DFT (PBEsol) run on Sn4S4Te3Se, sheet, +2% biaxial strain in its plane finished: calculated Eg = 0.00 eV
DFT (PBE) run on TaNbAl10 [P312], +0.75% biaxial strain in the (0001) plane finished: a-axis lattice constant = 5.048 Å, unit cell dimension c = 8.976 Å, ρ_calc = 4.557 g/cc, mean distance to the closest neighbouring atom = 2.800 Å, minimum first-shell distance around Al = 2.795 Å, maximum distance from Al to its first-shell neighbors = 2.967 Å
GFN1-xTB (tight binding) run on ordered Zr0.25Ti0.75O2 [P2], pressure: 5 GPa finished: lowest q = 0 optical phonon frequency ν_opt (minus sign if imaginary) = 122.9 1/cm
PET-MAD-S 1.6 (machine-learned potential) run on NbW2Mo2 [Fmmm] finished: atomic volume = 16.3 Å^3/atom
r2SCAN meta-GGA run on ordered Hg0.5Zn0.5 [P4/mmm] finished: calculated Eg = 0.00 eV
DFT (PBEsol) run on diamond (carbon) finished: Voigt–Reuss–Hill shear modulus = 526.0 GPa, modulus of elasticity (Hill average) = 1136 GPa, elastic stiffness coefficient c11 = 1069 GPa, elastic stiffness coefficient c12 = 141.5 GPa, elastic stiffness coefficient c44 = 572.3 GPa [experiment: shear modulus = 535 GPa (diamond, Voigt-Reuss-Hill average), Young's modulus = 1100 GPa (diamond), C11 = 1079 GPa (cubic, single crystal), C12 = 125 GPa (diamond, single crystal, 298 K, adiabatic), C44 = 575.8 GPa (diamond, single crystal, 298 K)]
SCAN run on manganese(II) oxide [R-3m], uniaxial [11-20] strain of +1% finished: net magnetic moment μ = 0.00 Bohr magnetons per atom
SevenNet-0 (machine-learned potential) run on CuZn2O3 [P63mc] finished: Voigt–Reuss–Hill shear modulus = 28.29 GPa, modulus of elasticity (Hill average) = 78.99 GPa, configurational energy relative to the ordered P3m1 structure containing 33% unlike pairs = 0.675 meV/atom